{"compound": "AuCu2Sn", "space_group": "Cmcm", "system": "(010) surface, 9.6 Å film", "method": "DFT (PBE)", "remark": "doubtful: it includes the strain energy of another functional's geometry", "surface energy [J/m2]": 0.60}
{"compound": "rhombohedral Na2Li2TeSe (11-20)", "space_group": "R3m, no. 160", "system": "4.7 Å film", "method": "DFT (PBEsol)", "surface energy [J/m2]": 0.25}